Simulation summary

Q: What does r2SCAN give for Ba₃Zr₂O₇ (#139)?
A: The static dielectric constant is 38.1.